the aqueous cleavage of the Zr-O bond of Zr(OH)2F-OZr(OH)3 (a cluster model of ZrO2) by HF2⁻, 3 further explicit waters, etchant at 1 mol/L, a path on which the metal first binds the new group
functional: LC-ωPBE-D3(BJ)/SMD//B3LYP-D4
remark: this method missed its lab check; the metal has fewer neighbors than in many solids, so may react far more easily than its film; the metal may hold too few waters; ωB97M-V's barriers on metals are below measured ones; forms with a further bridge, which can be much lower, were left out
Gibbs energy barrier at 25 °C (largest rise from the reactants or any minimum reached first): 59.6 kJ/mol
log10 of the Eyring rate per bond in s⁻¹ (25 °C, 1 mol/L of etchant): 2.3

Sc–O bond cleavage in Sc(OH)2(H2O)-OSc(OH)2(H2O) (a cluster model of Sc2O3) by F⁻ in aqueous solution, explicit solvation by 3 further H2O, 1 mol dm⁻³ etchant, mechanism in which the metal first coordinates the new ligand
functional: LC-ωPBE-D3(BJ)/SMD//B3LYP-D4
remark: this method missed its lab check; the metal has fewer neighbors than in many solids, so may react far more easily than its film; the metal may hold too few waters; ωB97M-V's barriers on metals are below measured ones; forms with a further bridge, which can be much lower, were left out
Gibbs energy barrier at 25 °C (largest rise from the reactants or any minimum reached first): 45.9 kJ/mol
log10 of the Eyring rate per bond in s⁻¹ (25 °C, 1 mol/L of etchant): 4.8

the aqueous oxidation of the Ge-Ge bond of GeH(GeH3)(SiH3)-GeH3 (a cluster model of SiGe) by HO2⁻, 3 further explicit waters, etchant at 1 mol/L, one-step oxidation
functional: PBE0-D3(BJ)/SMD//B3LYP-D4
remark: this method missed its lab check; ωB97M-V's barriers for Ge and SiGe are far above those from measured etch rates
Gibbs energy barrier at 25 °C (largest rise from the reactants or any minimum reached first): 110.0 kJ/mol
log10 of the Eyring rate per bond in s⁻¹ (25 °C, 1 mol/L of etchant): -6.5

aqueous-phase Si–O bond scission by H3PO4 + H3O⁺ in the SiO2 model cluster Si(OH)2F-OSiH3, explicit solvation by 3 extra waters, 1 molar etchant in preassociated form, associative channel
functional: ωB97M-V/SMD//B3LYP-D4
remark: this method missed its lab check
Gibbs energy barrier at 25 °C (largest rise from the reactants or any minimum reached first): 65.2 kJ/mol
log10 of the Eyring rate per bond in s⁻¹ (25 °C, 1 mol/L of preassociated etchant): 1.4

aqueous cleavage of the Si-O bond of Si(OH)3-OCH3 (a cluster model of deposited SiO2) by HF2⁻, extra explicit waters: 3, etchant: 1 M, mechanism: associative
functional: ωB97M-V/C-PCM//B3LYP-D4
remark: this method missed its lab check
Gibbs energy barrier at 25 °C (largest rise from the reactants or any minimum reached first): 57.0 kJ/mol
log10 of the Eyring rate per bond in s⁻¹ (25 °C, 1 mol/L of etchant): 2.8

the aqueous oxidation of the Si-H bond of Si(GeH3)(SiH3)2-H (a cluster model of SiGe) by H2O2, 3 further explicit waters, etchant at 1 mol/L, one-step oxidation
functional: LC-ωPBE-D3(BJ)/SMD//B3LYP-D4
remark: this method missed its lab check; B3LYP-D4 and ωB97M-V disagree, so the saddle may be misplaced
Gibbs energy barrier at 25 °C (largest rise from the reactants or any minimum reached first): 204.3 kJ/mol
log10 of the Eyring rate per bond in s⁻¹ (25 °C, 1 mol/L of etchant): -23.0

reaction of HCl with Si(OH)2F–OSiH3 (model compound for SiO2) that cleaves the Si–O linkage in aqueous solution, explicit solvation by 3 extra waters, 1 molar etchant in preassociated form, direct channel, not via an adduct
functional: LC-ωPBE-D3(BJ)/SMD//B3LYP-D4
remark: this method missed its lab check
Gibbs energy barrier at 25 °C (largest rise from the reactants or any minimum reached first): 87.1 kJ/mol
log10 of the Eyring rate per bond in s⁻¹ (25 °C, 1 mol/L of preassociated etchant): -2.5

attack of HF2⁻(aq) that breaks the Hf–O bond of HfF3-OSi(OH)3 (a cluster representing hafnium silicate), explicit solvation by 3 further H2O, 1 mol dm⁻³ etchant, mechanism in which the metal first coordinates the new ligand
functional: LC-ωPBE-D3(BJ)/SMD//B3LYP-D4
remark: this method missed its lab check; the metal has fewer neighbors than in many solids, so may react far more easily than its film; the metal may hold too few waters; ωB97M-V's barriers on metals are below measured ones; forms with a further bridge, which can be much lower, were left out
Gibbs energy barrier at 25 °C (largest rise from the reactants or any minimum reached first): 44.8 kJ/mol
log10 of the Eyring rate per bond in s⁻¹ (25 °C, 1 mol/L of etchant): 4.9

Si-Si bond cleavage in Si(SiH3)2(OH)-SiH3 (a cluster model of silicon) by F⁻ in aqueous solution, extra explicit waters: 4, etchant: 1 M, mechanism: associative
functional: LC-ωPBE-D3(BJ)/SMD//B3LYP-D4
remark: this method missed its lab check
Gibbs energy barrier at 25 °C (largest rise from the reactants or any minimum reached first): 88.1 kJ/mol
log10 of the Eyring rate per bond in s⁻¹ (25 °C, 1 mol/L of etchant): -2.6

the aqueous oxidation of the Si-Si bond of SiH-Si across the dimer of a nine-atom cage cut from Si(100) and capped with H (a cluster model of silicon) by HO2⁻, 3 further explicit waters, etchant at 1 mol/L, an alternative to the lowest path found, multistep oxidation
functional: ωB97M-V/C-PCM//B3LYP-D4
remark: this method missed its lab check
Gibbs energy barrier at 25 °C (largest rise from the reactants or any minimum reached first): 40.6 kJ/mol

HF-mediated hydrolytic cleavage of the Si–F bond of SiH3-F in water, extra explicit waters: 3, etchant: 1 M, mechanism: associative
functional: LC-ωPBE-D3(BJ)/SMD//B3LYP-D4
remark: this method missed its lab check
Gibbs energy barrier at 25 °C (largest rise from the reactants or any minimum reached first): 59.8 kJ/mol
log10 of the Eyring rate per bond in s⁻¹ (25 °C, 1 mol/L of etchant): 2.3

HCl-assisted oxidation by H2O2 in water of the Ge-Si bond in a Ge(SiH3)(OH)2-SiH3 cluster representing SiGe, 3 further explicit waters, etchant at 1 mol/L, its parts already together, an alternative to the lowest path found, multistep oxidation
functional: ωB97M-V/SMD//B3LYP-D4
remark: this method missed its lab check; ωB97M-V's barriers for Ge and SiGe are far above those from measured etch rates
Gibbs energy barrier at 25 °C (largest rise from the reactants or any minimum reached first): 83.7 kJ/mol